reaction MoHCp(CO)3(g) + 3/4 chd(g) → Mo(s) + 3/4 C6H6(g) + CpH(g) + 3/8 CH2CHCCH(g) + 3/2 CO2(g), chd: 1,3-cyclohexadiene; r2SCAN+rVV10//rev-vdW-DF2 (remark: this method missed its lab check, putting depositions too far uphill); electronic energy of reaction 0.11 eV; ΔG_rxn (200 °C, each gas at 1 bar) -1.03 eV; ΔG_rxn (300 °C, each gas at 1 bar) -1.27 eV; ΔG_rxn (400 °C, each gas at 1 bar) -1.51 eV
reaction Ru(dmbd)(CO)3(g) + 17/2 O2(g) → Ru(s) + 6 CO2(g) + 3 CO(g) + 5 H2O(g), dmbd: 2,3-dimethylbutadiene; rev-vdW-DF2 (remark: this method missed its lab check, putting depositions too far uphill); electronic energy of reaction -32.28 eV; ΔG_rxn (200 °C, each gas at 1 bar) -35.12 eV; ΔG_rxn (300 °C, each gas at 1 bar) -35.72 eV; ΔG_rxn (400 °C, each gas at 1 bar) -36.31 eV
reaction Rh(CH2CHCH2)(CO)2(g) + 3/2 HCOOH(g) → Rh(s) + 3/2 CO2(g) + 3/2 C2H2(g) + 2 CO(g) + 5/2 H2(g); rev-vdW-DF2 (remark: this method missed its lab check, putting depositions too far uphill); electronic energy of reaction 4.61 eV; ΔG_rxn (200 °C, each gas at 1 bar) 0.84 eV; ΔG_rxn (300 °C, each gas at 1 bar) 0.19 eV; ΔG_rxn (400 °C, each gas at 1 bar) -0.46 eV